Within r2SCAN+rVV10//rev-vdW-DF2, silicon-assisted abstraction RhF6* + Si* → RhF5* + SiF* on Rh(111) precovered with 9.9 Si per nm² (A = 1.01 nm²) (remark: the same calculation in rev-vdW-DF2 missed its lab check on clean surfaces' barriers; the surface itself rearranges; only an estimate, as no saddle converged; the slab's lower magnetic state isn't used) is found to have a ΔΔE_TS (covered − clean, each vs. gas phase) of -2.18 eV.
the reaction Ru(C6H6)(chd)* → Ru(cyclo[CH2CHCHCHCHCH])(C6H6)* + H* on Al-terminated RuAl(100) precovered with 1.9 CH3CH(CH2)CH3 per nm² (1.61 nm² cell, chd: 1,3-cyclohexadiene) was studied in optB88-vdW//rev-vdW-DF2 (remark: the same calculation in rev-vdW-DF2 missed its lab check on clean surfaces' barriers; it binds differently on the clean surface), where its ΔΔE_TS (covered − clean, each vs. gas phase) equals 0.12 eV.
Within r2SCAN+rVV10//rev-vdW-DF2, the reaction SiH3Cl* → SiH3* + Cl* on Si-terminated NbSi2(10-12) precovered with 5.2 I per nm² (1.53 nm² cell) (remark: the same calculation in rev-vdW-DF2 missed its lab check on clean surfaces' barriers; the saddle has no imaginary mode on a rigid slab; the surface itself rearranges; the layer rearranges into a higher form than its reference, and a lower one may exist; it binds differently on the clean surface) is found to have a ΔΔE_TS (covered − clean, each vs. gas phase) of 0.65 eV.
Within RPBE//rev-vdW-DF2, the (CH3)2NNH2* → CH3N(CH2)NH2* + H* step on the (0001) facet of Ru precovered with 1.3 COD per nm² (1.59 nm² cell, cod: 1,5-cyclooctadiene) (remark: the clean surface's cell may differ in width) is found to have a ΔΔE_TS (covered − clean, each vs. gas phase) of 0.48 eV.
the dissociation of adsorbed Ni(CO)4 into adsorbed Ni(CO)3 and CO on mixed Ni/Si-terminated NiSi(111) precovered with 7.8 nickel atoms per nm² (A = 1.16 nm²) was studied in rev-vdW-DF2 (remark: this method missed its lab check on clean surfaces' barriers; the saddle is mainly another motion than the bond's breaking; the clean surface's value is doubtful), where its ΔΔE_TS (covered − clean, each vs. gas phase) equals -1.64 eV.
the dissociation step H2(a) → 2 H(a) over Ir(211) with an adlayer of 1.8 CH2CHCH2 per nm² (A = 1.09 nm²) was studied in rev-vdW-DF2 (remark: this method missed its lab check on clean surfaces' barriers; the saddle is mainly another motion than the bond's breaking; the clean surface's value is doubtful), where its ΔΔE_TS (covered − clean, each vs. gas phase) equals 0.08 eV.
Within RPBE//rev-vdW-DF2, the reaction Cu(hfac)(cod)* → Cu(hfac)* + cod* on Al-terminated θ-CuAl2(001) precovered with 1.6 CH3CH(CH2)CH3 per nm² (1.83 nm² cell, cod: 1,5-cyclooctadiene, hfac: hexafluoroacetylacetonate) (remark: the layer has a lower arrangement that the search missed; the saddle has no imaginary mode on a rigid slab; the surface itself rearranges; the layer rearranges into a lower form than its reference; the clean surface's value is doubtful; further bonds break past the saddle) is found to have a ΔΔE_TS (covered − clean, each vs. gas phase) of 0.61 eV.
Within rev-vdW-DF2, SiH4* dissociation into SiH3* and H* on Si-terminated Mo3Si(110) with 8.9 preadsorbed Cl atoms per nm² (A = 1.35 nm²) (remark: this method missed its lab check on clean surfaces' barriers; the layer rearranges into a higher form than its reference, and a lower one may exist; it binds differently on the clean surface) is found to have a ΔΔE_TS (covered − clean, each vs. gas phase) of 2.10 eV.